Computed values

VSnO4 (No. 31) | GGA-PBEsol | formation energy -1.96 eV/atom
TiPtSi (No. 189) | vdW-DF-cx (remark: doubtful: it includes the strain energy of another functional's geometry) | formation energy -0.99 eV/atom
LiNbRuSi (F-43m) | HSE | formation energy -0.68 eV/atom
Sc3Ni2Hg (No. 123) | HSE | formation energy -0.51 eV/atom